DFT results

r2SCAN+rVV10 run on a free-standing (111) film of 5 cation layers cut from cubic (fluorite, Fm-3m) CeO2, at -2% biaxial strain, bare (remark: not checked against measurements) finished: in-plane σ_bulk parallel to the 7.52 Å cell edge at the same strain (σ > 0 in tension) = -5.58 GPa, in-plane normal stress of the equally strained bulk transverse to the 7.52 Å lattice vector (positive in tension) = -5.58 GPa, bulk shear stress magnitude τ at the same strain (in-plane, along the 7.52 Å cell edge) = 0.00 GPa, surface stress component parallel to the 7.52 Å lattice vector (positive = tensile) = 3.58 N/m, τ_⊥ (surface stress normal to the 7.52 Å cell edge, tension positive) = 3.57 N/m, absolute off-diagonal component of the surface stress tensor, with one axis along the 7.52 Å cell edge = 0.01 N/m